Calculated properties

1. ordered Hf0.75Ti0.25As (P3m1, trigonal), Zr_Ti center, 1 in 4: DFT-r2SCAN substitution energy -0.43 eV
2. Hf2Ga5 (P4/mbm, tetragonal), (100) slab, 9.3 Å film: DFT-r2SCAN work function φ 3.99 eV
3. RuCo6 (R-3, rhombohedral), (10-11) slab, 4.1 Å film: GAM theoretical energy gap 0.00 eV
4. AgGa2Al5 (C2/m, monoclinic), Ag_Al^{×} center (site 4 of 4), 32-atom cell, from the pure elements: DFT-HSE06 (remark: doubtful: it includes the strain energy of another functional's geometry) E_f -0.06 eV
5. BeZn4S5 (R3m, rhombohedral), (11-20) slab, 3.7 Å film: r²SCAN+D3(BJ)-ATM ionization energy 6.55 eV
6. Rb3NiO2 (P4_2/mnm, tetragonal), Rh_Ni center, 1 in 4: DFT-HSE06 theoretical maximum gap around the Fermi energy 2.492 eV, theoretical highest occupied to lowest unoccupied eigenvalue gap 2.492 eV
7. Mo3Pt2Cu3 (P-4m2, tetragonal), Mo_Cu^{×} center (next to 4 Cu, 4 Mo and 4 Pt), 32-atom cell, from the pure elements: DFT-r2SCAN E_f -0.22 eV
8. Y6PdCu5 (Cmmm, orthorhombic), (010) slab, 21.8 Å film: DFT-PBEsol theoretical energy gap 0.00 eV
9. HfAgZn (P-62m, hexagonal), Ag_Hf^{×} center, 27-atom cell, from the pure elements: DFT-PBEsol E_f 0.88 eV
10. WPt2Cu (P4/mmm), (110) surface, 3.9 Å film: DFT-r2SCAN density of states N(E) averaged over approximately E_F ± 0.2 eV 0.804 states/eV per atom
11. Mn2Pd3 (I4/mmm, tetragonal), (001) slab, 15.5 Å film: DFT-HSE06 (remark: not the ground state) density of states N(E) averaged over approximately E_F ± 0.2 eV 0.282 states/eV per atom, spin polarization around the Fermi energy -20.09 %, largest local spin magnetic moment μ_spin 4.419 μB
12. La2PdNi3Ga4 (P-4m2, tetragonal), Va_Ga^{×} center (site 2 of 3), 30-atom cell: DFT-r2SCAN average displacement of first-nearest-neighbor atoms away from the defect site -0.019 Å, displacement d_max of the most displaced host atom 0.114 Å
13. ordered Hg0.5Zn0.5SnSb2 (I-4, tetragonal): DFT (LDA) (remark: doubtful: it includes the strain energy of another functional's geometry) heat of formation 0.03 eV per atom
14. Ta2Te3, Va_Te^{×} center (site 3 of 3) in a sheet, 30-atom cell, Ta-rich: r²SCAN+SOC (remark: doubtful: it includes the strain energy of another functional's geometry) E_f 2.17 eV
15. Mo2Ir3Co3 (Amm2, orthorhombic): DFT-r2SCAN lattice parameter a 4.255 Å, lattice parameter b 5.373 Å, unit-cell parameter c 9.308 Å, ρ 14.76 g/cm³, average nearest-neighbour interatomic distance 2.630 Å, avg. distance from Mo to its 12 NNs 2.662 Å
16. BaCaZnAs2 (Cmc2_1, orthorhombic), (110) slab, 8.4 Å film: TM ionization energy 3.05 eV